A substitutional S impurity at the Te site in TiHf<sub>3</sub>Se<sub>6</sub>Te<sub>2</sub> (P2/m, No. 10) (1 in 4) was studied in r2SCAN+D3(BJ), where its lattice parameter a equals 6.469 Å, its b equals 3.731 Å, its cell parameter along the c axis equals 12.63 Å, its average distance from the impurity site to the 3 nearest atoms equals 2.517 Å and its ΔV<sub>atom</sub>/V<sub>atom</sub> equals -1.516 %. Cu substituting for Pd in K2PdF6 (P-3m1) (1 in 6) was studied in PBEsol, where its calculated energy gap between occupied and unoccupied states equals 0.000 eV. The neutral Si self-interstitial in TaSi<sub>2</sub>C<sub>3</sub> (Cm, No. 8) (36-atom cell, from the pure elements) was studied in OFR2 (remark: doubtful: it includes the strain energy of another functional's geometry), where its formation enthalpy equals 2.73 eV. The (010) surface of ScBi3Se6 (P21/m) (8.0 Å film) was studied in PBEsol, where its nearest-neighbor distance averaged over all atoms equals 2.691 Å, its film thickness t from the outermost nuclear positions equals 6.778 Å and its separation of the closest pair of atoms equals 2.548 Å.